rev-vdW-DF2 gives CH2CHCHNC on Ni-terminated delta-Ni2Si(100) (axes b < a < c) a minimum adsorbate–surface C–Ni distance of 1.79 angstrom, a largest C-N bond length inside the adsorbate of 1.40 angstrom, a largest C-H bond length inside the adsorbate of 1.10 angstrom and a longest C–C bond in the adsorbed species of 1.45 angstrom.

rev-vdW-DF2 gives CNC on the (111) surface of nickel a minimum adsorbate–surface C–Ni distance of 1.85 angstrom, a minimum adsorbate–surface N–Ni distance of 2.13 angstrom and a r(C–N) within the adsorbate of 1.35 angstrom.